Relaxed structures from a DFT study of these cases:
- H2 adsorbed on a full inhibitor layer of pyrrole (bound by pyrrole → C4H4N* + ½ H2; 3.9 per nm²) on bare TiN(100)
- the reaction C4H4N* + H2 → pyrrole + H* at a full inhibitor layer of pyrrole (bound by pyrrole → C4H4N* + ½ H2; 3.9 per nm²) on bare TiN(100)

They can include metastable forms and reference structures, such as a clean host or a free molecule. Learned potentials proposed many of the starting structures, and made any amorphous part.

A slab (C28H28N87Ti80), relaxed in r2SCAN+rVV10 with the first 80 atoms held:
223
Lattice="13.3585 0 0 0 13.3585 0 0 0 27.5" pbc="T T F"
N 0 0 6
N 6.679 0 6
Ti 4.676 0.668 6
Ti 11.355 0.668 6
N 2.672 1.336 6
N 9.351 1.336 6
Ti 0.668 2.004 6
Ti 7.347 2.004 6
N 5.343 2.672 6
N 12.023 2.672 6
Ti 3.34 3.34 6
Ti 10.019 3.34 6
N 1.336 4.008 6
N 8.015 4.008 6
Ti 6.011 4.676 6
Ti 12.691 4.676 6
N 4.008 5.343 6
N 10.687 5.343 6
Ti 2.004 6.011 6
Ti 8.683 6.011 6
N 0 6.679 6
N 6.679 6.679 6
Ti 4.676 7.347 6
Ti 11.355 7.347 6
N 2.672 8.015 6
N 9.351 8.015 6
Ti 0.668 8.683 6
Ti 7.347 8.683 6
N 5.343 9.351 6
N 12.023 9.351 6
Ti 3.34 10.019 6
Ti 10.019 10.019 6
N 1.336 10.687 6
N 8.015 10.687 6
Ti 6.011 11.355 6
Ti 12.691 11.355 6
N 4.008 12.023 6
N 10.687 12.023 6
Ti 2.004 12.691 6
Ti 8.683 12.691 6
Ti 0 0 8.112
Ti 6.679 0 8.112
N 4.676 0.668 8.112
N 11.355 0.668 8.112
Ti 2.672 1.336 8.112
Ti 9.351 1.336 8.112
N 0.668 2.004 8.112
N 7.347 2.004 8.112
Ti 5.343 2.672 8.112
Ti 12.023 2.672 8.112
N 3.34 3.34 8.112
N 10.019 3.34 8.112
Ti 1.336 4.008 8.112
Ti 8.015 4.008 8.112
N 6.011 4.676 8.112
N 12.691 4.676 8.112
Ti 4.008 5.343 8.112
Ti 10.687 5.343 8.112
N 2.004 6.011 8.112
N 8.683 6.011 8.112
Ti 0 6.679 8.112
Ti 6.679 6.679 8.112
N 4.676 7.347 8.112
N 11.355 7.347 8.112
Ti 2.672 8.015 8.112
Ti 9.351 8.015 8.112
N 0.668 8.683 8.112
N 7.347 8.683 8.112
Ti 5.343 9.351 8.112
Ti 12.023 9.351 8.112
N 3.34 10.019 8.112
N 10.019 10.019 8.112
Ti 1.336 10.687 8.112
Ti 8.015 10.687 8.112
N 6.011 11.355 8.112
N 12.691 11.355 8.112
Ti 4.008 12.023 8.112
Ti 10.687 12.023 8.112
N 2.004 12.691 8.112
N 8.683 12.691 8.112
Ti 4.682 0.701 10.235
Ti 11.359 0.66 10.227
Ti 0.665 2.007 10.221
Ti 7.342 2.001 10.226
Ti 3.348 3.335 10.226
Ti 10.019 3.325 10.241
N 8.018 4.007 10.249
Ti 6.006 4.638 10.234
Ti 12.684 4.69 10.227
N 4.013 5.351 10.246
Ti 1.994 6.014 10.199
Ti 8.695 6.028 10.208
N 6.679 6.669 10.248
Ti 11.358 7.339 10.219
Ti 4.689 7.383 10.234
N 2.673 8.015 10.249
Ti 0.671 8.691 10.228
Ti 7.354 8.678 10.223
N 12.024 9.357 10.248
Ti 3.325 10.021 10.227
Ti 10.013 10.008 10.236
N 8.015 10.686 10.248
Ti 6.002 11.317 10.237
Ti 12.711 11.37 10.227
N 4.005 12.031 10.249
Ti 1.978 12.678 10.23
Ti 8.687 12.709 10.205
N 6.673 13.348 10.249
N 13.356 0.008 10.258
N 2.667 1.332 10.257
N 9.353 1.336 10.261
N 5.343 2.669 10.256
N 12.024 2.674 10.255
N 1.337 4.014 10.254
N 10.682 5.338 10.255
N 0 6.685 10.251
N 9.358 8.015 10.265
N 5.343 9.35 10.254
N 1.335 10.687 10.255
N 10.685 12.016 10.253
Ti 4.021 5.339 12.241
N 2.045 6.023 12.236
Ti 12.031 9.358 12.242
Ti 4.011 12.021 12.236
N 8.647 12.66 12.246
Ti 6.697 0 12.257
N 11.355 0.67 12.288
Ti 2.651 1.358 12.269
N 7.354 1.999 12.325
N 0.69 2.055 12.277
Ti 12.038 2.668 12.283
N 3.324 3.354 12.338
Ti 8.008 3.992 12.252
Ti 1.342 4.051 12.305
N 12.664 4.677 12.319
Ti 10.66 5.343 12.315
N 8.659 5.981 12.251
Ti 6.702 6.68 12.251
N 11.387 7.361 12.297
Ti 2.662 8.008 12.262
N 0.66 8.676 12.315
N 7.373 8.67 12.315
N 3.334 10.022 12.334
Ti 8.008 10.668 12.253
Ti 10.649 12.027 12.292
N 2.006 12.697 12.327
N 4.668 0.656 12.36
Ti 9.375 1.342 12.415
N 10.014 3.331 12.392
N 6.016 4.676 12.364
Ti 13.348 6.671 12.395
N 4.677 7.336 12.354
Ti 9.388 8.025 12.426
N 10.018 10.015 12.387
N 6.009 11.355 12.361
N 12.68 11.364 12.354
Ti 13.346 13.352 12.422
Ti 5.324 2.657 12.471
Ti 5.335 9.336 12.452
Ti 1.329 10.697 12.479
N 13.339 0.511 14.429
N 9.421 0.747 14.442
N 0.43 6.313 14.417
N 9.542 7.406 14.442
N 5.247 2.615 14.514
H 0.269 4.171 14.526
N 5.449 9.247 14.488
N 1.273 10.634 14.502
H 11.347 6.241 14.596
H 11.118 12.788 14.61
H 11.53 1.652 14.685
C 0.905 5.035 14.673
C 10.264 6.238 14.682
C 10.042 12.897 14.733
H 4.615 0.612 14.935
C 12.587 1.571 14.905
H 5.835 4.628 14.911
H 4.753 7.275 14.889
H 12.525 10.77 14.878
H 6.24 11.185 14.88
H 1.933 13.17 14.926
C 8.179 0.676 15.01
H 7.497 1.514 14.963
C 1.324 7.169 15
C 8.317 7.215 15.005
H 7.575 7.999 14.984
H 1.155 8.237 14.989
H 3.363 10.433 14.962
C 1.191 0.583 15.071
C 4.877 1.578 15.342
C 5.526 3.686 15.335
C 5.159 8.181 15.305
C 5.96 10.234 15.299
C 2.358 10.508 15.349
C 0.149 10.621 15.301
C 2.074 5.093 15.427
C 9.476 5.338 15.401
C 9.194 12.09 15.484
C 8.229 5.956 15.599
C 2.341 6.459 15.635
C 8.002 12.82 15.662
H 2.635 4.251 15.806
H 9.793 4.375 15.779
C 13.303 2.26 15.875
H 9.432 11.119 15.894
C 1.207 1.645 15.965
H 7.394 5.567 16.158
H 3.128 6.892 16.228
H 7.142 12.543 16.251
H 12.94 3.087 16.466
H 2.024 1.905 16.621
C 5.469 8.486 16.614
C 5.986 9.804 16.611
C 0.511 10.492 16.624
C 4.929 1.979 16.661
C 5.344 3.334 16.657
C 1.926 10.426 16.655
H 4.7 1.368 17.521
H 5.49 3.972 17.515
H 5.346 7.839 17.47
H 2.56 10.318 17.522
H 6.331 10.369 17.464
H 13.196 10.461 17.467

A slab (C24H25N86Ti80), relaxed in r2SCAN+rVV10 with the first 80 atoms held:
215
Lattice="13.3585 0 0 0 13.3585 0 0 0 27.5" pbc="T T F"
N 0 0 6
N 6.679 0 6
Ti 4.676 0.668 6
Ti 11.355 0.668 6
N 2.672 1.336 6
N 9.351 1.336 6
Ti 0.668 2.004 6
Ti 7.347 2.004 6
N 5.343 2.672 6
N 12.023 2.672 6
Ti 3.34 3.34 6
Ti 10.019 3.34 6
N 1.336 4.008 6
N 8.015 4.008 6
Ti 6.011 4.676 6
Ti 12.691 4.676 6
N 4.008 5.343 6
N 10.687 5.343 6
Ti 2.004 6.011 6
Ti 8.683 6.011 6
N 0 6.679 6
N 6.679 6.679 6
Ti 4.676 7.347 6
Ti 11.355 7.347 6
N 2.672 8.015 6
N 9.351 8.015 6
Ti 0.668 8.683 6
Ti 7.347 8.683 6
N 5.343 9.351 6
N 12.023 9.351 6
Ti 3.34 10.019 6
Ti 10.019 10.019 6
N 1.336 10.687 6
N 8.015 10.687 6
Ti 6.011 11.355 6
Ti 12.691 11.355 6
N 4.008 12.023 6
N 10.687 12.023 6
Ti 2.004 12.691 6
Ti 8.683 12.691 6
Ti 0 0 8.112
Ti 6.679 0 8.112
N 4.676 0.668 8.112
N 11.355 0.668 8.112
Ti 2.672 1.336 8.112
Ti 9.351 1.336 8.112
N 0.668 2.004 8.112
N 7.347 2.004 8.112
Ti 5.343 2.672 8.112
Ti 12.023 2.672 8.112
N 3.34 3.34 8.112
N 10.019 3.34 8.112
Ti 1.336 4.008 8.112
Ti 8.015 4.008 8.112
N 6.011 4.676 8.112
N 12.691 4.676 8.112
Ti 4.008 5.343 8.112
Ti 10.687 5.343 8.112
N 2.004 6.011 8.112
N 8.683 6.011 8.112
Ti 0 6.679 8.112
Ti 6.679 6.679 8.112
N 4.676 7.347 8.112
N 11.355 7.347 8.112
Ti 2.672 8.015 8.112
Ti 9.351 8.015 8.112
N 0.668 8.683 8.112
N 7.347 8.683 8.112
Ti 5.343 9.351 8.112
Ti 12.023 9.351 8.112
N 3.34 10.019 8.112
N 10.019 10.019 8.112
Ti 1.336 10.687 8.112
Ti 8.015 10.687 8.112
N 6.011 11.355 8.112
N 12.691 11.355 8.112
Ti 4.008 12.023 8.112
Ti 10.687 12.023 8.112
N 2.004 12.691 8.112
N 8.683 12.691 8.112
Ti 4.687 0.695 10.235
Ti 11.354 0.664 10.225
N 2.672 1.331 10.249
Ti 0.663 2.002 10.186
Ti 7.341 2.002 10.233
N 12.023 2.679 10.246
Ti 3.359 3.328 10.223
Ti 10.019 3.328 10.239
N 1.341 4.014 10.246
Ti 6.006 4.647 10.24
Ti 12.686 4.704 10.223
N 4.008 5.351 10.248
Ti 1.985 6.024 10.228
Ti 8.696 6.032 10.204
N -0.001 6.681 10.228
N 6.681 6.67 10.25
Ti 11.373 7.349 10.241
Ti 4.694 7.377 10.236
Ti 0.656 8.678 10.225
Ti 7.347 8.68 10.232
Ti 3.327 10.016 10.231
Ti 10.026 10.003 10.246
N 8.019 10.684 10.25
Ti 6.002 11.319 10.24
Ti 12.703 11.365 10.225
N 10.685 12.018 10.249
Ti 1.988 12.684 10.232
Ti 8.687 12.706 10.2
N 6.676 13.348 10.248
N 13.356 0.004 10.259
N 9.351 1.339 10.263
N 5.346 2.669 10.258
N 8.019 4.007 10.25
N 10.684 5.344 10.254
N 2.671 8.015 10.252
N 9.359 8.018 10.272
N 5.34 9.35 10.259
N 12.027 9.358 10.268
N 1.333 10.688 10.265
N 4.006 12.028 10.25
N 0.687 2.04 12.185
Ti 4.01 5.337 12.242
N 8.669 5.978 12.227
Ti 4.007 12.016 12.243
N 8.66 12.66 12.231
N 11.358 0.679 12.283
Ti 2.655 1.355 12.272
N 7.355 2 12.344
Ti 12.045 2.681 12.283
N 3.322 3.35 12.321
Ti 1.333 4.01 12.253
Ti 8.012 3.995 12.258
N 12.686 4.668 12.327
Ti 10.665 5.346 12.302
Ti 6.709 6.676 12.263
N 11.376 7.365 12.324
Ti 2.657 8.024 12.262
N 0.672 8.649 12.277
N 7.357 8.68 12.342
Ti 12.049 9.346 12.329
N 3.317 10.031 12.322
Ti 8.011 10.673 12.256
N 12.679 11.406 12.303
Ti 10.652 12.033 12.288
Ti 6.703 13.356 12.255
Ti 13.352 0.019 12.386
N 4.673 0.656 12.366
Ti 9.382 1.349 12.404
N 10.024 3.332 12.392
N 6.018 4.676 12.361
N 2.016 6.008 12.366
N 4.678 7.335 12.363
Ti 9.383 8.032 12.425
N 10.024 10.017 12.399
Ti 1.319 10.73 12.442
N 6.014 11.356 12.362
N 2.003 12.687 12.354
Ti 5.332 2.662 12.464
Ti 0.017 6.653 12.451
Ti 5.341 9.335 12.462
H 13.297 6.416 14.166
N 0.881 10.385 14.44
N 9.418 0.688 14.454
N 0.083 0.759 14.454
N 5.164 2.696 14.517
N 9.355 7.365 14.459
N 5.196 9.353 14.515
H 11.226 6.32 14.616
H 12.111 10.664 14.6
H 11.249 12.931 14.629
H 11.623 1.881 14.666
C 12.71 1.914 14.665
C 10.144 6.253 14.704
C 10.165 12.9 14.694
H 2.136 0.314 14.809
C 1.373 1.083 14.782
H 5.245 4.808 14.836
C 12.941 9.989 14.762
H 5.404 11.452 14.849
C 8.166 0.419 14.933
H 7.397 1.181 14.917
C 8.101 7.036 14.899
H 7.307 7.773 14.891
H 4.927 0.628 15.009
H 4.844 7.297 14.992
H 2.779 9.602 14.992
C 0.179 2.953 15.097
C 1.707 9.502 15.074
C 1.485 2.422 15.164
C 5.048 3.84 15.274
C 9.385 5.239 15.288
C 5.171 10.493 15.288
C 9.38 11.933 15.321
C 4.914 1.646 15.372
H 13.226 3.951 15.376
C 8.072 5.739 15.409
C 4.906 8.308 15.366
H 2.382 2.914 15.515
C 8.096 12.492 15.468
H 9.75 4.282 15.634
C 12.981 8.892 15.617
H 9.715 10.97 15.679
C 0.977 8.573 15.805
H 7.232 5.24 15.869
H 7.25 12.038 15.958
H 12.124 8.402 16.056
H 1.385 7.769 16.398
C 4.671 2.11 16.648
C 4.75 3.523 16.585
C 4.887 10.178 16.602
C 4.724 8.773 16.652
H 4.614 4.221 17.397
H 4.806 10.873 17.424
H 4.454 1.507 17.516
H 4.493 8.175 17.52
